First-principles data

According to PBEsol, monoclinic bismuth scandium aluminum oxide BiScAl2O6 in P21/c, #14 has an average distance from the Bi site to its 6 nearest neighbors of 2.433 Å.
According to PBE, Ca4BiNbS8 in C2/m has an average distance from the Bi site to its 6 nearest neighbors of 2.722 Å.
According to r2SCAN, Ta3BiN4O4 in Cm has an average distance from the Bi site to its 6 nearest neighbors of 2.144 Å.
At the PBEsol level, Ge2Bi2Se2Te3 in Cm shows an average distance from the Bi site to its 6 nearest neighbors of 3.028 Å.
At the LDA level, monoclinic lithium tantalum bismuth nitride Li2TaBiN4 in C2/m, #12 shows an average distance from the Bi site to its 6 nearest neighbors of 2.255 Å.
According to PBE+D3(BJ), monoclinic copper bismuth chloride CuBiCl4 in C2/m, #12 has an average distance from the Bi site to its 6 nearest neighbors of 2.730 Å.
At the PBE level, monoclinic Ta-Nb-Bi compound TaNb2Bi3 in Cm, #8 shows an average distance from the Bi site to its 6 nearest neighbors of 2.894 Å.